DFT results

According to HSE, Pd substituting for Cu in Ca3Cu2Al7 (C2/m) (1 in 6) has an electronic density of states near the Fermi level (within about 0.4 eV) of 0.329 states/eV per atom.